HSE06 + SOC run on GaAs/InP on In0.0625Ga0.9375As(001) finished: electron barrier from the first layer into the second = -0.122 eV, hole barrier from the first layer into the second = 0.307 eV, calculated first layer's gap = 1.24 eV, calculated second layer's gap = 1.42 eV; vs expt.: the interface of InP with GaAs: conduction band offset = 0.43 eV (in size)